crystal & symmetry & case & functional & remark & result & observed \\
\hline
InSe & R$\bar{3}$m & - & r²SCAN+rVV10 & - & B$_0$ 28 GPa & InSe (phase not stated): bulk modulus = 24 GPa \\
(101) LiAlSiTe$_4$ surface & I$\bar{4}$ & - & r²SCAN+rVV10 & perhaps lowered by a distortion & E$_{surf}$ 0.5 J m⁻² & - \\
SrSn2S3 & Imm2 & - & hybrid DFT (HSE06) & - & calculated min. direct gap 0.73 eV; calculated band gap including spin-orbit coupling 0.67 eV & - \\
(101) Cs$_4$TeO$_5$ surface & I4 & - & r²SCAN+rVV10 & - & E$_{surf}$ 0.4 J m⁻² & - \\
(10$\bar{1}$0) TlTiTe$_2$ surface & P$\bar{3}$m1 & - & DFT (r2SCAN) & - & E$_{surf}$ 0.2 J m⁻² & - \\
Zn$_{15}$Ni$_{13}$Co$_2$O$_{30}$(OH)$_2$ & Cm & - & r²SCAN+U & - & ρ 6.57 g/cm3; DOS(E$_F$) 0.08 per eV per atom & - \\
(0001) ScH$_2$Cl surface & P$\bar{3}$m1 & - & DFT (r2SCAN) & - & E$_{vac}$ − E$_{VBM}$ 4.5 eV & - \\
GdMgSn & I4/mmm & - & DFT (r2SCAN) & - & shear modulus G 39 GPa; elastic modulus 97 GPa & - \\
CsLuSc2Zr2N6 & P63/mmc & - & DFT (r2SCAN) & - & B$_0$ 159 GPa & - \\
InSiO$_2$(AsO$_4$) & C2 & - & hybrid DFT (HSE06) & - & calculated min. direct gap 4.93 eV; calculated band gap including spin-orbit coupling 4.83 eV; ρ 4.38 g/cm3; energy above the convex hull of competing phases 55 meV/atom & - \\
Tc$_3$Ge$_5$ & Pnna & - & DFT (r2SCAN) & - & ρ 8.94 g/cm3; energy above the convex hull of competing phases 12 meV/atom; cohesive energy 4.98 eV per atom; DOS(E$_F$) 0.40 per eV per atom & - \\
KZr$_{30}$Ge$_6$Si$_2$N$_{10}$Te$_4$ & P2/m & - & a learned potential, on slabs that it relaxed and DFT didn't & - & area-weighted surface energy of the Wulff shape (MLIP-relaxed slabs, no DFT relaxation) 0.48 J m⁻²; relative area of the predominant {hkl} family on the equilibrium crystal shape (ECS), from MLIP-optimized slabs without DFT reoptimization 84 %; flatness of the Wulff construction from slabs optimized with a machine-learned interatomic potential and not with DFT 9.2; Wulff shape elongation (MLIP-relaxed slabs, no DFT relaxation) 1.04; sphericity Ψ of the Wulff construction from slabs optimized with a machine-learned interatomic potential and not with DFT 0.46 & - \\
HgCd3S4 & P-43m & interstitial Ag & r²SCAN+rVV10 & - & relaxation volume of one Ag interstitial 20.3 Å3; ΔM$_{tot}$ of the cell on adding one Ag atom 0.00 μB & - \\
(012) Y$_4$BiS$_2$ surface & Cmcm & - & r²SCAN+rVV10 & - & E$_{surf}$ 1.1 J m⁻² & - \\
Sr4Mg2WTeO12 & P-1 & (01-1) surface & r²SCAN+rVV10 & - & E$_{surf}$ 1.6 J m⁻² & - \\
BiSbS3 & R3m & - & r²SCAN+rVV10 & - & B$_0$ 36 GPa & - \\
CsLa$_2$PS$_2$ & P6$_3$/mmc & - & r²SCAN+rVV10 & - & shear modulus G 27 GPa; elastic modulus 69 GPa & - \\
Cs3Ga9Al4As10 & Pm-3 & - & hybrid DFT (HSE06) & - & calculated min. direct gap 0.08 eV & - \\
Li3Y4AgSe8 & R-3m & - & DFT (r2SCAN) & - & net spin moment 0.0 μB per atom & - \\
(0001) Y$_3$Sc$_3$MoSb$_2$ surface & P$\bar{6}$2m & - & DFT (r2SCAN) & - & E$_{surf}$ 1.3 J m⁻² & - \\
CsZr$_6$C$_4$Sb$_3$ & R$\bar{3}$m & - & DFT (r2SCAN) & - & volume 22 Å3/atom & - \\
BaW2O7 & P-3 & - & hybrid DFT (HSE06) & - & calculated E$_{gap}$ 3.8 eV & - \\
SrCa$_2$SnTe$_4$ & Cm & - & hybrid DFT (HSE06) & - & calculated min. direct gap 0.96 eV; calculated band gap including spin-orbit coupling 0.76 eV & - \\
CuIn5Al4F30 & P-1 & (001) surface & HSE06, as a correction to r²SCAN+rVV10 & - & ionization energy (HSE06) 12.36 eV; depth of the HSE06 conduction band minimum below the vacuum level 8.19 eV & - \\
Ca$_{15}$Ge$_9$O$_{32}$ & P1 & - & DFT (r2SCAN) & - & B$_0$ 85 GPa & - \\
ZnNb4S8 & P63mc & - & DFT (r2SCAN) & - & shear modulus G 27 GPa; elastic modulus 69 GPa & - \\
PrB$_2$C$_2$ & P4/mbm & - & DFT (r2SCAN) & 4f levels left out & calculated E$_{gap}$ 0.0 eV & - \\
(010) LaTaO$_4$ surface & C2/c & against: GaN & HSE06, as a correction to r²SCAN & - & ionization energy (HSE06) 7.89 eV; depth of the HSE06 conduction band minimum below the vacuum level 2.21 eV & - \\
Cs$_2$La$_2$GeTe$_2$ & R$\bar{3}$m & - & vdW-DF-cx & - & highest magnetic moment on any atom 0.01 μB; saturation magnetization 0.01 T; magnitude of the spin polarization at the Fermi level 18 % & - \\
(111) cubic antiperovskite PdCu$_3$N surface & - & - & DFT (r2SCAN) & - & work function 5.5 eV & - \\
UMg$_{15}$Hf$_{15}$VB$_{64}$ & P6/mmm & - & DFT-PBEsol & - & ΔH$_f$ -0.6 eV per atom & - \\
Pd6P5S7 & P1 & - & DFT (r2SCAN) & - & ρ 4.90 g/cm3; cohesive energy 3.91 eV per atom & - \\